{"formula": "bare alpha-Al2O3 (0001)", "case": "surface Al atom (bonded to 3 O, and to Cl of the adsorbate; 0.3 Å above the adsorbate-free surface's top heavy atom; one of 3 alike) beside intact adsorbed NbCl5, surface coverage 0.73 nm⁻²", "xc": "r²SCAN+rVV10", "remark": "at best metastable, as a reacted form is lower", "d_min(Al–O) [Å]": 1.70, "longest Al–O bond length [Å]": 1.80, "aluminum–chlorine bond distance to the adsorbate [Å]": 2.22}